O(2×1)/Mo(110) with threefold-hollow adsorption at θ_O = 0.5, surface Mo atom (bonded to O and 10 Mo, and to O of the adsorbate; 1.1 Å below the adsorbate-free surface's top heavy atom; one of 3 alike) beside reacted RuO4 (split into O3Ru (on Mo) and O (on Mo)), surface coverage 0.89 nm⁻² by RPBE ΔSCF on r2SCAN+rVV10 geometries (remark: its lab check passed, but had no case like this; other products may be lower) -> Mo 3d5/2 core-level binding energy relative to E_F (calibrated against one experimental peak) 228.19 eV, Mo 3d5/2 chemical shift referenced to the substrate's own Mo 3d5/2 line 0.29 eV